Calculated properties

We ran DFT-HSE06 on hexagonal Ta3GeC2 (#194) and found that its calculated band gap is 0.0 eV.
When tetragonal CaLa2Bi2 (#139) is calculated with DFT-r2SCAN, the bulk modulus B_0 is 46 GPa.
We ran a hydrogen-like model (on r2SCAN's band mass) on interstitial Au in TiSn7O16 (Immm) (remark: a hydrogen-like estimate) and found that its depth of the donor charge transition level from the CBM is 0.02 eV.
We ran DFT-r2SCAN on monoclinic VMoSi4 (#3) and found that its formation enthalpy is -0.4 eV per atom.